Computed values

Task: estimate the HSE06 hybrid DFT result for a neutral Ti monovacancy in TiPt2Al (space group P4/mmm) (-1% biaxial (001) strain, 48-atom supercell, elemental reference states) (remark: doubtful: it includes the strain energy of another functional's geometry).
Answer: formation energy 1.56 eV

Task: estimate the PET-OMAD-S (machine-learned potential) result for a neutral Cu vacancy in PtCu2Al (space group P4/mmm) (32-atom cell, from the pure elements).
Answer: formation energy 1.04 eV

Q: What does vdW-DF2 give for a neutral Cd-on-Sn antisite in Cd3SnTe4 (space group I-42m) (32-atom simulation cell, with respect to the elemental phases)?
A: The formation energy is -0.59 eV.

Task: estimate the mBEEF result for neutral interstitial O in ordered Hf2.5Zr1.5N (space group C2/c) (40-atom simulation cell, with respect to the elemental phases) (remark: doubtful: it includes the strain energy of another functional's geometry).
Answer: formation energy -5.37 eV

Task: estimate the PET-MAD-S 1.6 (machine-learned potential) result for a neutral Sb monovacancy in ordered CaAuAs0.5Sb0.5 (space group P3m1) (24-atom simulation cell, with respect to the elemental phases) (remark: doubtful).
Answer: formation energy 1.28 eV

Q: What does DFT-LDA give for a neutral Nb monovacancy in NbPdGe (space group P-62m) (27-atom simulation cell, with respect to the elemental phases) (remark: doubtful: it includes the strain energy of another functional's geometry)?
A: The formation energy is 1.38 eV.

Q: What does OFR2 give for a neutral Ga monovacancy in Sc2ZrGaN (space group P4/mmm) (40-atom simulation cell, with respect to the elemental phases) (remark: doubtful: it includes the strain energy of another functional's geometry)?
A: The formation energy is 3.84 eV.

Q: What does GGA-PBEsol give for a neutral Hf-on-Ru antisite in HfRu2FeC (space group P4/mmm) (30-atom simulation cell, with respect to the elemental phases)?
A: The formation energy is 1.36 eV.

Q: What does rev-vdW-DF2 give for the neutral Pd self-interstitial in LaPd8Cu4 (space group C2/m) (26-atom simulation cell, with respect to the elemental phases) (remark: doubtful: it includes the strain energy of another functional's geometry)?
A: The formation energy is 2.64 eV.

Q: What does DFT-LDA give for a neutral Te interstitial in Cd3ZnSTe3 (space group R3m) (32-atom cell, from the pure elements) (remark: doubtful: it includes the strain energy of another functional's geometry)?
A: The formation energy is 1.19 eV.

Q: What does GGA-PBEsol give for a neutral Cr monovacancy in CrCo2Ge (space group Fm-3m) (32-atom simulation cell, with respect to the elemental phases)?
A: The formation energy is 0.77 eV.

Q: What does DFT-LDA give for a neutral Cu-on-Ga antisite in LaCuZnGa2 (space group I-4m2) (25-atom simulation cell, with respect to the elemental phases) (remark: doubtful: it includes the strain energy of another functional's geometry)?
A: The formation energy is 1.18 eV.

Task: estimate the r2SCAN meta-GGA result for a neutral Zn vacancy (site 2 of 3) in HgZn3S3Te (space group R3m) (32-atom cell, from the pure elements) (remark: doubtful).
Answer: formation energy 1.61 eV

Task: estimate the HSE06 hybrid DFT result for a neutral Cl vacancy (2-fold site) in KGeCl3 (space group P-1) (30-atom cell, from the pure elements).
Answer: formation energy 2.90 eV

Task: estimate the r2SCAN meta-GGA result for a neutral Pd-on-Pt antisite in MgPtPdAu (space group Pmmm) (32-atom cell, from the pure elements).
Answer: formation energy 0.02 eV

Q: What does r2SCAN meta-GGA give for a neutral Au monovacancy (7-fold site) in SrAu3Sn3 (space group Pmmn) (28-atom simulation cell, with respect to the elemental phases)?
A: The formation energy is 0.79 eV.

Task: estimate the optB88-vdW result for a neutral Ni-on-Pd antisite in MnPdNi4 (space group F-43m) (24-atom simulation cell, with respect to the elemental phases) (remark: doubtful: it includes the strain energy of another functional's geometry).
Answer: formation energy 0.43 eV

Q: What does r2SCAN meta-GGA give for a neutral Fe monovacancy in Ta2RuFe3 (space group P63/mmc) (36-atom simulation cell, with respect to the elemental phases)?
A: The formation energy is 1.94 eV.

Q: What does r²SCAN+rVV10 give for a neutral Te monovacancy in SnZnSeTe (space group Cm) (36-atom simulation cell, with respect to the elemental phases)?
A: The formation energy is 1.49 eV.

Task: estimate the GGA-PBEsol result for a neutral Pd vacancy (site 1 of 4) in Fe2RhPd9 (space group P4/mmm) (48-atom cell, from the pure elements).
Answer: formation energy 1.75 eV

Task: estimate the PET-MAD-S 1.6 (machine-learned potential) result for a neutral Ir monovacancy (site 2 of 2) in VMoIr6 (space group P-6m2) (24-atom simulation cell, with respect to the elemental phases).
Answer: formation energy 2.85 eV

Q: What does PET-OMat-S (machine-learned potential) give for a neutral Rh monovacancy in RhPt2Zn4 (space group I4/mmm) (28-atom simulation cell, with respect to the elemental phases) (remark: doubtful: it relaxed to a cell whose proportions differ from the given one's by over 8%)?
A: The formation energy is 1.19 eV.

Task: estimate the HSE06 hybrid DFT result for a neutral Pd vacancy in PdAu3Ag5Sn3 (space group P3m1) (48-atom cell, from the pure elements) (remark: doubtful: it includes the strain energy of another functional's geometry).
Answer: formation energy 1.31 eV

Q: What does r2SCAN meta-GGA give for a neutral Sn vacancy (site 1 of 3) in Pb2Sn3HgS6 (space group P1) (36-atom cell, from the pure elements) (remark: doubtful: it includes the strain energy of another functional's geometry)?
A: The formation energy is 0.00 eV.

Q: What does HSE06 hybrid DFT give for neutral interstitial H in Ca2La3Sn3 (space group P63/mcm) (32-atom simulation cell, with respect to the elemental phases) (remark: doubtful: it includes the strain energy of another functional's geometry)?
A: The formation energy is -0.93 eV.

Task: estimate the GGA-PBEsol result for a neutral N monovacancy (site 4 of 8) in ordered Sc0.125In0.125Al0.75N (space group P3m1) (48-atom simulation cell, with respect to the elemental phases).
Answer: formation energy 5.59 eV

Task: estimate the r2SCAN meta-GGA result for the neutral Te self-interstitial in Hf6NiTe2 (space group P31m) (27-atom simulation cell, with respect to the elemental phases).
Answer: formation energy 3.20 eV

Q: What does GGA-PBEsol give for a neutral Ge vacancy in GeSi7 (space group P-4m2) (64-atom cell, Ge-rich)?
A: The formation energy is 3.32 eV.

Q: What does HSE06 hybrid DFT give for a neutral Zn-on-Au antisite (5-fold site) in Ca3Au4Zn7 (space group P-1) (28-atom cell, from the pure elements) (remark: doubtful: it includes the strain energy of another functional's geometry)?
A: The formation energy is 0.95 eV.

Task: estimate the GGA-PBEsol result for a neutral Ge-on-Be antisite in BeAcGeH (space group P3m1) (36-atom simulation cell, with respect to the elemental phases).
Answer: formation energy 0.64 eV

Task: estimate the rev-vdW-DF2 result for a neutral Zn monovacancy (next to 2 Zn) in Sr3Zn3Al (space group P-1) (28-atom simulation cell, with respect to the elemental phases) (remark: doubtful: it includes the strain energy of another functional's geometry).
Answer: formation energy 0.76 eV

Q: What does r²SCAN+SOC give for a neutral Ga-on-Ge antisite in LaIr2GaGe (space group P4/nmm) (30-atom simulation cell, with respect to the elemental phases) (remark: doubtful: it includes the strain energy of another functional's geometry)?
A: The formation energy is 0.17 eV.